Calculated properties

We ran LDA on r2SCAN+rVV10 geometries on bulk tetragonal (P42/nmc) Hf0.5Zr0.5O2 (remark: not checked against measurements) and found that its energy with respect to the bulk monoclinic (P21/c) phase is 84.7 meV per cation.